First-principles data

r2SCAN+rVV10 run on Ac₃AgS₂ in Cmcm, #63 finished: mass per unit volume = 8.01 g/cm3, energy relative to competing phases = 28 meV/atom, cohesive energy = 5.09 eV/atom, Fermi-level density of states = 0.61 per eV per atom
r²SCAN run on Mo₂NiRu in I4/mmm, #139 finished: mass per unit volume = 10.63 g/cm3, energy relative to competing phases = 45 meV/atom, cohesive energy = 5.54 eV/atom, Fermi-level density of states = 0.49 per eV per atom